Compound & Symmetry & System & Method & Isotropic ¹⁷O hyperfine coupling a [MHz] & Axial ¹⁷O hyperfine coupling b (A∥ = a + 2b) [MHz] & Quadrupole coupling eQVzz/h of ¹⁷O [MHz] & Net spin on the atom (in its Voronoi cell) [electrons] \\
\hline
alpha-aluminum oxide & R$\bar{3}$c, No. 167 & $\mathrm{N_{O}}$-$\mathrm{Mg_{Al}}$ complex, charge -1, spin 1/2, about C1 symmetry, nucleus: O with 4 Al at 1.85 to 1.97 Å, 2.66 Å from the atom with the most spin & DD-PBE0 on HSE06 geometries & -12.5 & -4.46 & 2.31 & 0.025 \\
monoclinic hafnia & - & $\mathrm{Y_{Hf}}$-$\mathrm{C_{O}}$ complex, charge +2, spin 1/2, on the O site with 3 Hf at a mean 2.08 Å, about C1 symmetry, nucleus: O with 1 C at 1.37 Å, 1 Hf at 2.12 Å and 1 Y at 2.29 Å, 1.37 Å from the atom with the most spin & PBEsol on HSE06 geometries & -5.67 & -20.9 & -7.12 & 0.128 \\